Relaxed structures from a DFT study of these cases:
- solid Cr(C20H30Si) (C20H30Si has SMILES Cc1c(C)c(C)[c-]([Si](C)(C)[c-]2c(C)c(C)c(C)c2C)c1C); molecular crystal
- gaseous Cr(C20H30Si) (C20H30Si has SMILES Cc1c(C)c(C)[c-]([Si](C)(C)[c-]2c(C)c(C)c(C)c2C)c1C)

They can include metastable forms, forms that only their symmetry keeps from distorting, and reference structures, such as a clean host or a free molecule. Many lattices were held, and may come from another functional.

The crystal (Cr(C20H30Si), net moment 8 μB), relaxed in rev-vdW-DF2 with the lattice free:
{"group": "P-1", "cell": {"a": 10.164, "b": 12.551, "c": 15.157, "alpha": 100.81, "beta": 106.26, "gamma": 99.25}, "sites": [["C", "2i", 0.002, 0.3966, 0.6707], ["C", "2i", 0.0091, 0.2889, 0.5305], ["C", "2i", 0.0286, 0.054, 0.8004], ["C", "2i", 0.0291, 0.447, 0.7736], ["C", "2i", 0.0321, 0.2564, 0.1408], ["C", "2i", 0.0613, 0.3112, 0.6319], ["C", "2i", 0.0646, 0.2138, 0.4675], ["C", "2i", 0.0833, 0.6357, 0.4956], ["C", "2i", 0.0874, 0.5696, 0.4059], ["C", "2i", 0.1002, 0.7806, 0.1134], ["C", "2i", 0.1244, 0.1217, 0.0255], ["C", "2i", 0.1364, 0.1942, 0.1167], ["C", "2i", 0.152, 0.4714, 0.3903], ["C", "2i", 0.1636, 0.4532, 0.0375], ["C", "2i", 0.169, 0.258, 0.6853], ["C", "2i", 0.22, 0.7529, 0.7161], ["C", "2i", 0.2329, 0.2814, 0.9423], ["C", "2i", 0.2427, 0.0666, 0.0445], ["C", "2i", 0.2558, 0.1808, 0.188], ["C", "2i", 0.2629, 0.3819, 0.0196], ["C", "2i", 0.2651, 0.9702, 0.599], ["C", "2i", 0.2705, 0.9734, 0.9794], ["C", "2i", 0.2989, 0.237, 0.2913], ["C", "2i", 0.3012, 0.9987, 0.4048], ["C", "2i", 0.303, 0.8849, 0.5326], ["C", "2i", 0.32, 0.103, 0.1441], ["C", "2i", 0.3245, 0.9009, 0.4457], ["C", "2i", 0.3323, 0.5694, 0.6394], ["C", "2i", 0.3467, 0.7822, 0.5504], ["C", "2i", 0.3695, 0.2528, 0.9486], ["C", "2i", 0.3701, 0.6655, 0.9475], ["C", "2i", 0.3769, 0.8104, 0.4072], ["C", "2i", 0.3915, 0.7369, 0.4696], ["C", "2i", 0.4044, 0.1695, 0.879], ["C", "2i", 0.412, 0.413, 0.068], ["C", "2i", 0.4175, 0.7925, 0.3188], ["C", "2i", 0.4432, 0.0603, 0.1922], ["C", "2i", 0.4687, 0.6454, 0.4593], ["C", "2i", 0.4764, 0.3341, 0.0254], ["C", "2i", 0.4862, 0.5138, 0.1481], ["Cr", "2i", 0.175, 0.7404, 0.4273], ["Cr", "2i", 0.3118, 0.2418, 0.071], ["H", "2i", 0.0065, 0.2007, 0.392], ["H", "2i", 0.0148, 0.9134, 0.2617], ["H", "2i", 0.0297, 0.7904, 0.8236], ["H", "2i", 0.0437, 0.7318, 0.9223], ["H", "2i", 0.0538, 0.0145, 0.1986], ["H", "2i", 0.0609, 0.1314, 0.4836], ["H", "2i", 0.0627, 0.4055, 0.0368], ["H", "2i", 0.0696, 0.5516, 0.2095], ["H", "2i", 0.0714, 0.3928, 0.3685], ["H", "2i", 0.0839, 0.3389, 0.1893], ["H", "2i", 0.0886, 0.5346, 0.7941], ["H", "2i", 0.0901, 0.4016, 0.8194], ["H", "2i", 0.1049, 0.7099, 0.0603], ["H", "2i", 0.117, 0.019, 0.7899], ["H", "2i", 0.1177, 0.7559, 0.1813], ["H", "2i", 0.1388, 0.6958, 0.7307], ["H", "2i", 0.1392, 0.5012, 0.9832], ["H", "2i", 0.1441, 0.167, 0.6569], ["H", "2i", 0.1759, 0.2505, 0.4775], ["H", "2i", 0.1804, 0.2746, 0.7613], ["H", "2i", 0.181, 0.9351, 0.6248], ["H", "2i", 0.1883, 0.8505, 0.1233], ["H", "2i", 0.1902, 0.8335, 0.7183], ["H", "2i", 0.201, 0.4726, 0.334], ["H", "2i", 0.2065, 0.0256, 0.4131], ["H", "2i", 0.2101, 0.5138, 0.107], ["H", "2i", 0.2137, 0.9657, 0.9046], ["H", "2i", 0.2203, 0.2042, 0.3231], ["H", "2i", 0.2293, 0.0344, 0.5639], ["H", "2i", 0.2325, 0.4676, 0.4544], ["H", "2i", 0.2357, 0.8929, 0.9948], ["H", "2i", 0.2562, 0.5137, 0.6598], ["H", "2i", 0.2732, 0.2908, 0.6793], ["H", "2i", 0.2886, 0.9798, 0.3286], ["H", "2i", 0.3064, 0.3275, 0.3032], ["H", "2i", 0.3105, 0.6061, 0.8792], ["H", "2i", 0.3174, 0.0967, 0.8415], ["H", "2i", 0.3188, 0.7659, 0.7747], ["H", "2i", 0.3247, 0.6415, 0.0012], ["H", "2i", 0.3507, 0.7483, 0.9419], ["H", "2i", 0.3571, 0.013, 0.662], ["H", "2i", 0.3649, 0.5171, 0.5866], ["H", "2i", 0.3708, 0.7072, 0.2738], ["H", "2i", 0.3835, 0.984, 0.9876], ["H", "2i", 0.3842, 0.8507, 0.2758], ["H", "2i", 0.3918, 0.0705, 0.4402], ["H", "2i", 0.4011, 0.2241, 0.3312], ["H", "2i", 0.4056, 0.4905, 0.8151], ["H", "2i", 0.4091, 0.9727, 0.1937], ["H", "2i", 0.4172, 0.3187, 0.5224], ["H", "2i", 0.4259, 0.6069, 0.7026], ["H", "2i", 0.4312, 0.2078, 0.8243], ["H", "2i", 0.4314, 0.5242, 0.2014], ["H", "2i", 0.4334, 0.5935, 0.386], ["H", "2i", 0.4577, 0.5904, 0.5064], ["H", "2i", 0.4672, 0.1955, 0.6636], ["H", "2i", 0.4782, 0.9386, 0.8454], ["H", "2i", 0.4935, 0.59, 0.1216], ["H", "2i", 0.4962, 0.1393, 0.9144], ["H", "2i", 0.4964, 0.1086, 0.2659], ["Si", "2i", 0.0676, 0.1677, 0.9113], ["Si", "2i", 0.2471, 0.6838, 0.603]]}

A free molecule (20 C, 1 Cr, 30 H and 1 Si atoms, net moment 2 μB), relaxed in rev-vdW-DF2:
52
pbc="F F F"
H -3.693 -2.552 0.316
H -2.493 -2.813 1.599
H -2.089 -3.193 -0.089
H -2.274 -1.286 3.14
H -3.305 0.158 3.05
H -1.586 0.322 3.456
H 3.04 -3.316 0.117
H 1.889 -3.31 1.47
H 1.313 -3.579 -0.19
H 3.428 -0.606 2.852
H 2.108 -1.783 3.01
H 1.816 -0.064 3.356
H -3.028 -1.169 -2.491
H -1.684 -2.282 -2.159
H -1.393 -0.764 -3.03
H -0.828 3.18 0.95
H -2.45 2.869 1.583
H -1.023 2.331 2.495
H 2.54 -1.8 -2.655
H 1.008 -1.036 -3.101
H 1.002 -2.587 -2.239
H 3.118 2.238 1.419
H 1.662 2.026 2.416
H 1.573 2.908 0.879
H -0.777 2.057 -3.875
H -0.066 0.433 -3.904
H 0.991 1.857 -3.927
H -0.501 3.984 -1.931
H 1.267 3.783 -1.984
H 0.428 3.882 -0.424
C -2.618 -2.477 0.56
C -2.297 -0.233 2.824
C 2.025 -3.004 0.423
C 2.346 -0.76 2.687
C -1.96 -1.217 -2.21
C -1.436 2.44 1.48
C 1.506 -1.61 -2.312
C 2.029 2.047 1.378
C 0.061 1.444 -3.502
C 0.353 3.486 -1.443
C -2.119 -1.079 0.362
C -1.977 -0.081 1.369
C 1.842 -1.528 0.245
C 1.984 -0.53 1.252
C -1.734 -0.517 -0.903
C -1.499 1.128 0.757
C 1.519 -0.886 -0.999
C 1.755 0.759 0.661
C -1.343 0.885 -0.687
C 1.465 0.567 -0.769
Si 0.136 1.621 -1.626
Cr -0.029 -0.343 0.344
